Calculated properties

| Compound | Symmetry | Case | Theory | Total magnetic moment per atom [μ_B/atom] |
|---|---|---|---|---|
| trigonal Mo3S2Se6V | P3m1 | - | rev-vdW-DF2 | 0.02 |
| orthorhombic FePt4Rh | Amm2 | in the unit cell of FeRhNi4 | GGA-PBEsol | 0.58 |
| tetragonal CoMnZn2 | I4/mmm | under 3 GPa pressure | vdW-DF | 1.15 |
| tetragonal CoN5Zr4 | I4/m | ferromagnetic | LDA | 0.24 |